DFT (PBE) predicts that orthorhombic Hf3TiSi2Ge2 (Fmmm) (remark: doubtful: the cell and its end members may not have kept one structure) has an alloy formation enthalpy from the Pmmm parent compounds Ti2SiGe and Hf2SiGe of 13.98 meV atom⁻¹.
DFT (PBEsol) predicts that orthorhombic HfTiSiGe (Pmmm) (remark: doubtful: it includes the strain energy of another functional's geometry) has an alloy formation enthalpy from the Pmmm parent compounds Ti2SiGe and Hf2SiGe of 30.50 meV atom⁻¹.